Computed values

Task: estimate the r²SCAN molecular dynamics result for the recoil ejection of HfBr from the surface of hydroxylated monoclinic HfO2(001), with 7.6 bridging OH per nm², then modified (OH replaced by Br: 0.9 per nm²) (single trajectory, 17.0 eV kick to the whole HfBr group along the outward normal (6 Hf-O surface bonds, Hf 2.44 Å below the topmost atom), 1.06 nm² cell at 0 K, fragment taken as the kicked atoms with the ligands they carried, less any lost on the way) (remark: may be off, as the trajectory didn't conserve energy well).
Answer: elevation gain of the departing fragment at 149.56 fs 3.51 angstrom, elevation gain of the departing fragment at 190.7 fs 4.01 angstrom, elevation gain of the departing fragment at 233.14 fs 4.51 angstrom and elevation gain of the departing fragment at 281.46 fs 5.00 angstrom